Calculated properties

Within r2SCAN, Al4Ni5Zr (P4/mmm) is found to have an imaginary part of the interband dielectric function at 3 eV of 10 and an imaginary part of the interband dielectric function at 5 eV of 9.0.